Calculated properties

Crystal  Space group  System  Theory  Remark  Result  measured
Cr2Si2Yb  I4/mmm, #139  calcium incorporated on the ytterbium sublattice, substitution level 1/5  DFT-PBEsol  -  mean density of states in a window of roughly ±0.4 eV centred on EF 2.061 states/eV per atom; spin polarization around the Fermi energy 8.89 %; net spin magnetisation per cell 2.074 μB; max. atomic spin moment ms 0.210 μB  -
PSr  P-62m, #189  silicon incorporated on the phosphorus sublattice (site 1 of 2), substitution level 1/18  vdW-DF  doubtful: the moment doesn't fit the electron count, so bands are partly filled on this k-mesh  net spin magnetisation per cell 0.500 μB; max. atomic spin moment ms 0.190 μB  -
BrHK2O (100)  P21/m, #11  thickness t = 19.0 Å  HISS+SOC  -  computed direct band gap 5.432 eV  -
BiCsI6InRb  R3, #146  -  DFT-r2SCAN  -  conduction-band effective mass 0.22 m₀  -
Ge6SSeTe4  P1  neutral Ge vacancy (next to 1 S and 5 Te), 24-atom cell, from the pure elements  r2SCAN+rVV10+SOC  doubtful: it includes the strain energy of another functional's geometry  ΔEf 0.52 eV  -
BeSeTeZn  Pmm2, #25  -  PBEsol0  -  computed largest Eg near the Fermi energy 2.847 eV; computed electronic gap between occupied and empty levels 2.847 eV  -
TiV3 (001)  Cmcm, #63  thickness t = 4.2 Å  HSEsol  -  work function 3.79 eV  -
rubidium hexafluororuthenate(V) (RbRuF6)  -  (11-20)-cut slab, thickness ≈ 8 Å  DFT-PBEsol  -  ionization potential (IP) 7.76 eV  -
CaMgSbI  R-3m  -  HSE06+D3  -  computed direct band gap 2.737 eV; hole effective mass (harmonic mean over directions) 0.420 m₀  -
Br4I2K2Ti  C2/m, #12  -  DFT-PBEsol  -  volume per atom 33.2 Å^3/atom  -
CaGeO3 wollastonite  P-1  Au substituting for Ge (site 2 of 3), 1 in 6  vdW-DF-C09  doubtful: it includes the strain energy of another functional's geometry  energy of substitution 6.50 eV  -
beta′-molybdenum trioxide  P21/c, #14  rhenium incorporated on the molybdenum sublattice (site 2 of 2), substitution level 1/8  DFT-HSE06  doubtful: the cell isn't fully relaxed  computed largest Eg near the Fermi energy 0.372 eV; computed electronic gap between occupied and empty levels 0.000 eV  undoped MoO3 (Pnma): optical gap 3.05 eV (direct edge, optical spectra)